Simulation summary

| formula | symmetry | system | method | remark | result | lab value |
|---|---|---|---|---|---|---|
| La2Ge2Se | R-3m | cell parameters taken from La2Ge2Te | PET-OMAD-S (machine-learned potential) | without LO-TO splitting | ω_max(Γ) 176 1/cm | - |
| NbGeP | P4/nmm | - | PET-MAD-S 1.6 (machine-learned potential) | - | formation energy from the elements -0.57 eV atom⁻¹ | - |
| InAl4NAs4 | R3m | - | MS2 | - | formation energy from the elements -0.40 eV atom⁻¹ | - |
| alumina | R3m | ε_biax = +2.4% in the (10-10) plane | rMS-RPBEl | - | strain-induced change in total energy 10.47 meV/atom; average in-plane stress (σxx + σyy)/2 (tensile > 0) 7.586 GPa | - |
| Ti2WAl3 | Cmmm | - | optB86b-vdW | - | atomic volume 15.6 Å3/atom | - |
| hafnium monoboride | P21/m | - | HSE06 | - | calculated band-gap energy 0.00 eV | HfB (cubic, Fm-3m): band gap 0 eV (a metal, no gap) |
| Ba2ScBiO6 | R-3 | ε_biax = +1% in the (0001) plane | SevenNet-0 (machine-learned potential) | - | strain-induced change in total energy 2.083 meV/atom; average in-plane stress (σxx + σyy)/2 (tensile > 0) 2.160 GPa | - |
| SrIrAs | P63/mmc | - | HSE12s | - | calculated band-gap energy 0.00 eV | - |
| AgMnO2 | C2/m | - | GGA-PBEsol | not the ground state | net magnetization 0.99 Bohr magnetons per atom | - |
| MgGeSb2O8 | C2/m | - | optB88-vdW | - | formation energy from the elements -1.68 eV atom⁻¹ | - |
| sodium manganese trichloride | R-3 | +3% (11-20) biaxial strain, out-of-plane dimension fixed | r²SCAN | - | largest on-site spin moment 4.593 μ_B; strain-induced change in total energy 8.316 meV/atom; average in-plane stress (σxx + σyy)/2 (tensile > 0) 1.775 GPa | - |
| Au2CdSnSe4 | I-42m | - | vdW-DF-cx | without LO-TO splitting | ω_max(Γ) 206 1/cm | - |